{"formula": "reaction Ru(tmm)* + O* → Ru(CH2C(CH)CH2)* + OH* on Ru(0001)", "case": "tmm: trimethylenemethane", "xc": "harmonic transition-state theory on rev-vdW-DF2", "remark": "this method missed its lab check on barriers", "common logarithm of the rate constant of the forward reaction in s⁻¹ per site, at 200 °C and unit coverages": -2.5, "common logarithm of the rate constant of the forward reaction in s⁻¹ per site, at 300 °C and unit coverages": 0.2, "common logarithm of the rate constant of the forward reaction in s⁻¹ per site, at 400 °C and unit coverages": 2.1, "log10 of the backward rate constant in site⁻¹ s⁻¹ at 300 °C and unit coverages": 3.4}